First-principles data

[r2SCAN+rVV10] bare copper(111), reaction Ir(MeCp)(chd) → C12H14Ir* + H* (by C-H scission; Ir(MeCp)(chd) = (1,3-cyclohexadiene)(methylcyclopentadienyl)iridium), 0.88 nm² cell (remark: this method missed its lab check on barriers): activation energy from the adsorbed state = 1.04 eV, transition-state level, with the zero of energy at the separated reactants = 0.12 eV
[transition-state theory on r2SCAN+rVV10] TiN(100) (clean surface), reaction MoO2Cl2 → MoO2Cl* + Cl* at a full inhibitor layer of 1,3-diisopropylimidazol-2-ylidene (bound by IiPr → C9H15N2* + ½ H2; 1.7 per nm²), less one molecule per cell,, 1.78 nm² cell, gas at 10 Pa (remark: not checked against measurements; its electronic state is in doubt; with estimated vibrations): Arrhenius activation energy of the reaction from the adsorbed state at 400 °C = 0.94 eV, log10 of the prefactor of the reaction from the adsorbed state in s⁻¹ at 400 °C = 13.2, log10 of the first-order rate constant for reaction of the adsorbed species, in s⁻¹, at 400 °C = 6.2, base-10 logarithm of the reverse rate coefficient in s⁻¹ at 400 °C = 9.9, log₁₀ of the forward reaction rate per surface site (s⁻¹) at 400 °C, back reaction ignored = 4.2